Q: What does r²SCAN give for hexagonal TiMnGe (P-62m)?
A: The real part of the dielectric constant at a wavelength of 633 nm is -0.15 and the imaginary part of the relative permittivity at 633 nm is 27.

Q: What does r²SCAN give for tetragonal TaNi6Sn (P4/mmm)?
A: The real part of the dielectric constant at a wavelength of 633 nm is -3.5 and the imaginary part of the relative permittivity at 633 nm is 27.

Q: What does r²SCAN give for Ta4Ru (I4/m)?
A: The real part of the dielectric constant at a wavelength of 633 nm is -2.9 and the imaginary part of the relative permittivity at 633 nm is 25.

Q: What does r²SCAN give for hexagonal Mg2PdAl3 (P6_3/mmc)?
A: The real part of the dielectric constant at a wavelength of 633 nm is -13 and the imaginary part of the relative permittivity at 633 nm is 33.

Task: estimate the r²SCAN result for Sc3NiIn (P63/mmc).
Answer: real part of the dielectric constant at a wavelength of 633 nm 0.23 and imaginary part of the relative permittivity at 633 nm 21

Q: What does r²SCAN give for rhombohedral ordered ZrSb0.5As0.5 (R3m)?
A: The real part of the dielectric constant at a wavelength of 633 nm is 5.7 and the imaginary part of the relative permittivity at 633 nm is 21.

Q: What does r²SCAN give for MgCoRuP2 (I-4m2)?
A: The real part of the dielectric constant at a wavelength of 633 nm is 9.3 and the imaginary part of the relative permittivity at 633 nm is 29.

Task: estimate the r2SCAN+rVV10 result for monoclinic Ba3Pt2As4 (C2/m).
Answer: real part of the dielectric constant at a wavelength of 633 nm 6.1 and imaginary part of the relative permittivity at 633 nm 17

Task: estimate the r²SCAN result for A15 Nb3Rh.
Answer: real part of the dielectric constant at a wavelength of 633 nm -5.1 and imaginary part of the relative permittivity at 633 nm 36

Task: estimate the r²SCAN result for orthorhombic CaPd3Al5 (Cmcm).
Answer: real part of the dielectric constant at a wavelength of 633 nm -11 and imaginary part of the relative permittivity at 633 nm 11

Q: What does r²SCAN give for Rb4AgZn3F12 (Im-3m)?
A: The real part of the dielectric constant at a wavelength of 633 nm is 1.8 and the imaginary part of the relative permittivity at 633 nm is 0.67.

Q: What does r²SCAN give for Pt5Zn4Ga (P4/mmm)?
A: The real part of the dielectric constant at a wavelength of 633 nm is -5.2 and the imaginary part of the relative permittivity at 633 nm is 13.